Computed values

r2SCAN+rVV10//rev-vdW-DF2 gives ring adsorbate cyclo[CCH2CH2CHCHCH2CH2CH] on θ-CuAl2(101) (Al/Cu-terminated) (remark: the same calculation in rev-vdW-DF2 missed its lab check) a formation energy referenced to gas-phase CH4 and H2 of 8.54 eV.
r2SCAN+rVV10//rev-vdW-DF2 gives CH2CHCH adsorbed on the Rh (100) facet (remark: the same calculation in rev-vdW-DF2 missed its lab check) a formation energy referenced to gas-phase CH4 and H2 of 1.99 eV.